Calculations on the fcc Cu(111) / 4 atomic planes of fcc Al(111) / fcc Cu(111) junction (layers given from bottom to top, coincidence supercell of 9:7:9 surface cells, strain ≤ 1%, close-packed directions rotated by 19° then 19° from one crystal to the next, both leads in the same orientation) with RPBE (remark: the same calculation in r2SCAN missed its lab check; an idealized interface) yield a Wad of the Al/upper Cu interface of 1.99 J/m2.
With PBEsol, we obtain for the CsCl-type RuAl(110) / 6 atomic planes of rock-salt TiN(001) / CsCl-type RuAl(110) junction (lowest layer named first, shared in-plane supercell holding 7:10:7 surface cells, peak strain 0.9%, angle between close-packed rows across the lower interface 9°, across the upper 9°) (remark: the same calculation in r2SCAN missed its lab check; an idealized interface) a Wad between TiN and the overlying RuAl of 2.25 J/m2.
Calculations on the (110) BCC Nb/(111) FCC Cu stack (from bottom to top, interface supercell of 10:14 surface cells, strain no more than 1.6%, close-packed rows 9° off those of the crystal before) with PBEsol (remark: the same calculation in r2SCAN missed its lab check; an idealized interface) yield a work of adhesion between the lower Nb and the upper Cu of 3.45 J/m2.
Calculations on the (111)-oriented rocksalt-TaN/fcc-Ir heterointerface with N termination on the TaN side (from bottom to top, interface supercell of 3:4 surface cells, strain no more than 0.5%, close-packed rows 30° off those of the crystal before) with r2SCAN (remark: this method missed its lab check; an idealized interface) yield an interfacial work of adhesion between the TaN underlayer and the Ir overlayer of 1.16 J/m2.
Calculations on the fcc Cu(111) / Al3-terminated C15 Al2Ca(111) junction (from bottom to top, interface supercell of 19:4 surface cells, strain no more than 1.2%, close-packed rows 23° off those of the crystal before) with RPBE (remark: the same calculation in r2SCAN missed its lab check; an idealized interface; a layer is distorted or partly rebuilt) yield an adhesion work of Al2Ca atop Cu of 1.96 J/m2.
With RPBE, we obtain for the coincidence interface of Ru(0001) with Ti(0001) (CSL-type match of 16:13 surface cells, in-plane rotation 13.9°, Ti strain 2.2% and 2.2%) (remark: the same calculation in r2SCAN missed its lab check; an idealized interface; its electronic or magnetic state is unsure) a Wad of 4.34 J/m2.
With PBEsol, we obtain for the coincidence interface of B20 CoSi(001) with TiN(001) (matched at 4:9 surface cells, rotated by 0°, TiN strained by -2.4% and -2.4%) (remark: the same calculation in r2SCAN missed its lab check; an idealized interface; the interface was relaxed in a higher electronic state; its electronic or magnetic state is unsure) a Wad of 1.35 J/m2.
Calculations on the hcp Ru(0001) / Lu-terminated C15 Al2Lu(111) junction (lowest layer listed first, 4 and 1 surface cells matched, strain within 0.4%, close-packed rows parallel) with PBEsol (remark: the same calculation in r2SCAN missed its lab check; an idealized interface) yield an adhesion work of Al2Lu atop Ru of 4.36 J/m2.
Calculations on the bcc W(110) / 1 atomic plane of bcc Mo(110) / bcc W(110) junction (bottom-up, ≤ 0.4% lattice strain, aligned close-packed directions) with RPBE (remark: the same calculation in r2SCAN missed its lab check; an idealized interface) yield a Wad of the Mo/upper W interface of 5.82 J/m2.
With PBEsol, we obtain for the MnP-type NiSi(010) / 4 atomic planes of bcc Ta(110) / bcc W(110) junction (listed from the bottom up, matched at 3:11:12 surface cells, strained by up to 0.9%, each crystal's close-packed rows turned from the last one's by 7° then 29°) (remark: the same calculation in r2SCAN missed its lab check; an idealized interface; a lower structure may exist) a work of adhesion (between the lower NiSi and the Ta) of 4.31 J/m² and a Wad of the Ta/upper W interface of 5.16 J/m2.
With PBEsol, we obtain for the coincidence interface of Ru(0001) with bcc Ta(110) (CSL-type match of 6:5 surface cells, in-plane rotation 19.5°, Ta strain 0.2% and -1.8%) (remark: the same calculation in r2SCAN missed its lab check; an idealized interface) a Wad of 5.36 J/m2.
With r2SCAN, we obtain for the rock-salt TaC(001) / bcc Mo(110) junction (from bottom to top, interface supercell of 5:7 surface cells, strain no more than 0.6%, close-packed rows 9° off those of the crystal before) (remark: this method missed its lab check; an idealized interface) an interfacial work of adhesion between the TaC underlayer and the Mo overlayer of 3.21 J/m2.
With PBEsol, we obtain for the Ru(0001)/NiAl(110) contact with hcp Ru below and CsCl-type NiAl above (lowest layer listed first, 13 and 7 surface cells matched, strain within 1.1%, close-packed rows parallel) (remark: the same calculation in r2SCAN missed its lab check; an idealized interface) an adhesion work of NiAl atop Ru of 4.31 J/m2.
With PBEsol, we obtain for the coincidence interface of Al3Sc(111) with Si-terminated 3C-SiC(111) (domain-matched at 4:13 surface unit cells, 13.9° twist, SiC carrying strains of 4.1% and 4.1%) (remark: the same calculation in r2SCAN missed its lab check; an idealized interface; the partner is strained, as a thick film wouldn't be; its electronic or magnetic state is unsure) a Wad of 2.82 J/m2.
Calculations on the W(110)/VSi2(0001) contact (bcc W, C40 VSi2) (from bottom to top, interface supercell of 10:4 surface cells, strain no more than 0.5%, close-packed rows 4° off those of the crystal before) with r2SCAN (remark: this method missed its lab check; an idealized interface) yield an adhesion work of VSi2 atop W of 4.51 J/m2.
Calculations on the bcc Mo(110) / CrB-type ZrAl(001) junction (listed from the bottom up, matched at 14:5 surface cells, strained by up to 2.1%, each crystal's close-packed rows turned from the last one's by 7°) with r2SCAN (remark: this method missed its lab check; an idealized interface; it has moments that may be an artifact; a lower structure may exist) yield an adhesion work of ZrAl atop Mo of 3.79 J/m2.
Calculations on the bcc Mo(110) / 3 atomic planes of Ta-terminated rock-salt TaN(111) / bcc Mo(110) junction (listed from the bottom up, matched at 6:5:6 surface cells, strained by up to 0.9%, each crystal's close-packed rows turned from the last one's by 19° then 19°) with r2SCAN (remark: this method missed its lab check; an idealized interface) yield a Wad between the TaN and the upper Mo of 5.18 J/m2.
Calculations on the fcc Cu(111) / Pnma Rh2Si(010) junction (lowest layer listed first, 14 and 2 surface cells matched, strain within 2.7%, close-packed rows parallel) with r2SCAN (remark: this method missed its lab check; an idealized interface) yield an adhesion work of Rh2Si atop Cu of 2.93 J/m2.
Calculations on the interface between fcc Rh(111) and Os2Al3-type Ru2Al3(110) (from bottom to top, interface supercell of 15:3 surface cells, strain no more than 1.5%, close-packed rows 25° off those of the crystal before) with RPBE (remark: the same calculation in r2SCAN missed its lab check; an idealized interface) yield an adhesion work of Ru2Al3 atop Rh of 3.29 J/m2.
Calculations on the (111)-oriented rocksalt-TiN/fcc-Cu heterointerface with N termination on the TiN side (from bottom to top, interface supercell of 9:13 surface cells, strain no more than 0.8%, close-packed rows 14° off those of the crystal before) with PBEsol (remark: the same calculation in r2SCAN missed its lab check; an idealized interface) yield an interfacial work of adhesion between the TiN underlayer and the Cu overlayer of 2.20 J/m2.
With r2SCAN, we obtain for the CsCl-type RhAl(110) / Si-terminated fluorite NiSi2(111) junction (listed from the bottom up, strained by up to 1.4%, each crystal's close-packed rows turned from the last one's by 9°) (remark: this method missed its lab check; an idealized interface) a work of adhesion per unit area for NiSi2 atop RhAl of 2.25 J/m2.
With r2SCAN, we obtain for the coincidence interface of Si-terminated NiSi2(111) with Si-terminated 3C-SiC(111) (matched at 9:13 surface cells, rotated by 13.9°, SiC strained by 2.9% and 2.9%) (remark: this method missed its lab check; an idealized interface; its electronic or magnetic state is unsure) a Wad of 2.63 J/m2 and a W_sep, each face keeping its interfacial atoms of 2.63 J/m2.
With PBEsol, we obtain for the fcc Rh(111) / 1 atomic plane of bcc W(110) / fcc Rh(111) junction (listed from the bottom up, matched at 6:5:6 surface cells, strained by up to 2.6%, each crystal's close-packed rows turned from the last one's by 19° then 19°, the two leads twinned) (remark: the same calculation in r2SCAN missed its lab check; an idealized interface; a layer is distorted or partly rebuilt) a Wad of the W/upper Rh interface of 6.31 J/m2.
With PBEsol, we obtain for the bcc Mo(110) / Si-terminated fluorite CoSi2(111) junction (listed from the bottom up, matched at 15:8 surface cells, strained by up to 2.4%, each crystal's close-packed rows turned from the last one's by 5°) (remark: the same calculation in r2SCAN missed its lab check; an idealized interface; a layer is distorted or partly rebuilt) an adhesion work of CoSi2 atop Mo of 3.83 J/m2.
Calculations on the CsCl-type NiAl(110) / 11 atomic planes of Ta-terminated rock-salt TaN(111) / CsCl-type NiAl(110) junction (listed from the bottom up, matched at 8:11:8 surface cells, strained by up to 2.4%, each crystal's close-packed rows turned from the last one's by 8° then 8°) with r2SCAN (remark: this method missed its lab check; an idealized interface; a layer is distorted or partly rebuilt; a lower structure may exist) yield a Wad between TaN and the overlying NiAl of 4.05 J/m2.
With RPBE, we obtain for the C54 TiSi2(001) / 4 atomic planes of bcc W(110) / C54 TiSi2(001) junction (stacked bottom to top, 4:11:4 surface unit cells, max. strain 2.2%, successive twists of 13° and 13° between close-packed directions, a < b < c setting) (remark: the same calculation in r2SCAN missed its lab check; an idealized interface) a Wa(W/top TiSi2) of 3.70 J/m2.
With RPBE, we obtain for the bcc W(110) / C2/m CuAl(010) junction (from bottom to top, interface supercell of 19:2 surface cells, strain no more than 0.4%, close-packed rows 2° off those of the crystal before) (remark: the same calculation in r2SCAN missed its lab check; an idealized interface) an adhesion work of CuAl atop W of 3.20 J/m2.
Calculations on the bcc Mo(110) / C40 NbSi2(0001) junction (listed from the bottom up, matched at 11:4 surface cells, strained by up to 2.4%, each crystal's close-packed rows turned from the last one's by 11°) with r2SCAN (remark: this method missed its lab check; an idealized interface) yield an adhesion work of NbSi2 atop Mo of 4.25 J/m2.
With PBEsol, we obtain for the bcc Mo(001) / Si-terminated C11b MoSi2(001) junction (bottom-up, ≤ 0.8% lattice strain, aligned close-packed directions) (remark: the same calculation in r2SCAN missed its lab check; an idealized interface) an adhesion work of MoSi2 atop Mo of 5.49 J/m2.
Calculations on the C54 TiSi2(001) / 4 atomic planes of bcc Mo(110) / C54 TiSi2(001) junction (stacked bottom to top, 4:11:4 surface unit cells, max. strain 2.6%, successive twists of 13° and 13° between close-packed directions, a < b < c setting) with PBEsol (remark: the same calculation in r2SCAN missed its lab check; an idealized interface) yield a Wa(Mo/top TiSi2) of 4.33 J/m2.
With r2SCAN, we obtain for the hcp Ru(0001) / 4 atomic planes of W2N (fcc metal with ordered N in half of its octahedral holes)(001) / hcp Ru(0001) junction (listed from the bottom up, matched at 15:5:15 surface cells, strained by up to 2.4%, each crystal's close-packed rows turned from the last one's by 4° then 4°) (remark: this method missed its lab check; an idealized interface; a layer is distorted or partly rebuilt; a lower structure may exist) a Wad between the W2N and the upper Ru of 4.34 J/m2.
With r2SCAN, we obtain for the hcp Ru(0001) / 3 atomic planes of N-terminated rock-salt TiN(111) / fcc Rh(111) junction (lowest layer named first, shared in-plane supercell holding 9:7:9 surface cells, peak strain 1.4%, angle between close-packed rows across the lower interface 19°, across the upper 19°) (remark: this method missed its lab check; an idealized interface; it has moments that may be an artifact) a work of adhesion (W_adh) of the TiN interlayer to the lower Ru of 3.21 J/m2 and a Wad between the TiN and the upper Rh of 1.93 J/m2.